Calculated properties

compound, case, method, remark, "infrared intensity (per cell, field normal to the surface) [km/mol]"
Si(001)-2×1 with all other surface sites capped by H, "band of the Ge-H stretch of GeH bonded to Ge and two Si (one mode per cell) at the reacting site after the step SbH3(g) → SbH2* + H* (at the two atoms of one dimer (bare Ge and bare Ge)), 2.4 nm² cell", GGA-PBEsol, not checked against measurements; the product may have lower forms, 17
"hydroxylated α-cristobalite SiO2(101) (single silanols, 4.9 OH/nm²)", "band of the O-H stretch of weakly hydrogen-bonded OH bonded to Si (one mode per cell) at the reacting site after the step O-H* + Hf(OMe)4 → O-Hf(OMe)3* + MeOH, 1.6 nm² cell", GGA-PBEsol, not checked against measurements; the product may have lower forms, 9.3